Calculated properties

compound & system & theory & remark & shortest O–Si bond length [Å] & longest O–Si bond length [Å] & O(surface)-Zr(adsorbate) bond distance [Å] \\
\hline
dehydrated a-SiO2 surface carrying free OH groups (1.4 per nm²) alongside strained, exposed Si atoms & surface O atom (bonded to 2 Si, and to Zr of the adsorbate; 0.7 Å below the adsorbate-free surface's top heavy atom) beside intact adsorbed Zr(NMe2)4, surface coverage 0.69 nm⁻² & r²SCAN+rVV10 & one small patch, and a learned potential made the glass; the surface is metastable, as it has a lower form & 1.69 & 1.94 & 2.07 \\